Computed values

Task: estimate the r2SCAN result for orthorhombic MnRuAs2 in Pmn21.
Answer: net moment 0.8 μB per atom

Task: estimate the r2SCAN result for Be2SnSiP4 in I-4.
Answer: net moment 0.0 μB per atom

Task: estimate the r²SCAN+rVV10 result for triclinic PdIn24As7Se24 in P1 (remark: the magnetic order is undecided).
Answer: net moment 0.0 μB per atom

Q: What does r²SCAN+rVV10 give for BaIn2Sb4 in Pnma?
A: The net moment is 0.0 μB per atom.

Q: What does rev-vdW-DF2 give for trigonal Fe7Co2 in P-3m1?
A: The net moment is 2.3 μB per atom.

Task: estimate the r²SCAN+rVV10 result for tetragonal Zn5In2Te8 in I-4m2.
Answer: net moment 0.0 μB per atom

Task: estimate the r2SCAN result for triclinic Y6Bi17RhO36 in P1 (remark: the magnetic order is undecided).
Answer: net moment 0.0 μB per atom

Q: What does OFR2 give for hexagonal GaTi3N2 in P63/mmc?
A: The net moment is 0.0 μB per atom.

Q: What does r²SCANh give for triclinic Zn15SnSi8O32 in P1?
A: The net moment is 0.0 μB per atom.

Q: What does r2SCAN give for monoclinic TiNb2C in C2/m?
A: The net moment is 0.0 μB per atom.

Task: estimate the r2SCAN result for trigonal Al2Ge2O7 in P-31m.
Answer: net moment 0.0 μB per atom

Q: What does r²SCAN+rVV10 give for Pb6Se5 in C2/m?
A: The net moment is 0.0 μB per atom.

Q: What does revTPSS give for tetragonal Nb2RuB2 in P4/mnc?
A: The net moment is 0.0 μB per atom.

Task: estimate the HSE06 result for Be8Si8SbAs3P12 in C2.
Answer: net moment 0.0 μB per atom

Task: estimate the r2SCAN result for orthorhombic La5Cu6 in Cmmm (remark: the magnetic order is undecided).
Answer: net moment 0.1 μB per atom

Q: What does r2SCAN give for monoclinic Sr4V4O11 in C2?
A: The net moment is 0.0 μB per atom.